Calculated properties

## free-standing HfO2 slab (parent phase: polar orthorhombic Pca21, orientation: (001), cation layers: 6), polar c axis, 26 Å² surface cell with 1 H2O adsorbed per face and 1 H⁺ moved from the P+ face to the P− face
one-shot HSE06 on r2SCAN+rVV10 orbitals and geometries results
remark: not checked against measurements
E_surf (mean of both faces, relative to the crystal and free H2O at 0 K): 0.73 J/m2
E − E_ref (ref.: bulk monoclinic P21/c with isolated H2O at 0 K): 272.0 meV per cation
polymorph energy of the bulk from which the slab was cut, measured from the monoclinic (P21/c) bulk: 71.9 meV per cation

## isolated slab with 6 metal-atom layers built from bulk P42/nmc ZrO2 in the (001) orientation, +1.5% biaxially strained bare slab, indexed to a 3.6 × 3.6 × 5.2 Å cell
r2SCAN on r2SCAN+rVV10 geometries results
remark: not checked against measurements; it may have no barrier to the lower form; only metastable
E_surf (mean of both faces, relative to the equally strained crystal): 1.35 J/m2
energy difference ΔE relative to the undeformed monoclinic (P21/c) bulk crystal: 474.3 meV per cation
vacuum-level difference ΔE_vac between the two sides (absolute value): 0.00 eV

## free-standing Hf0.5Zr0.5O2 slab (parent phase: polar orthorhombic Pca21, orientation: (100), cation layers: 7), polar c axis, layer-by-layer Hf/Zr ordering, no adsorbates
LDA on r2SCAN+rVV10 geometries results
remark: not checked against measurements
E_surf (mean of both faces): 1.83 J/m2
total energy relative to the bulk m-phase (P21/c): 458.7 meV per cation
polymorph energy of the bulk from which the slab was cut, measured from the monoclinic (P21/c) bulk: 43.3 meV per cation
vacuum level of the positively polarized surface relative to the negatively polarized surface: -0.22 eV